Simulation summary

r²SCAN with HSE06 band edges predicts that P on O's site in beta-Ga2O3 [C2/m] (on the 4i site with 3 Ga neighbours at a mean 1.87 Å) (remark: a further charge may be stable; this method missed its lab check) has a highest stable charge q of 5 e and a q_min (lowest stable charge state) of -1 e.

transition-state theory on PBE0-D3(BJ) gives the gas-phase reaction Ni(MeCp)2 + H2 → Ni(MeCp)H + MeCpH (remark: not checked against measurements; the saddle lies below the separated products; oxidative addition wasn't searched) a lg(k′/s⁻¹) at 200 °C and 100 Pa coreactant partial pressure, pseudo-first-order of -10.9, a lg(k′/s⁻¹) at 300 °C and 100 Pa coreactant partial pressure, pseudo-first-order of -8.3 and a lg(k′/s⁻¹) at 400 °C and 100 Pa coreactant partial pressure, pseudo-first-order of -6.5.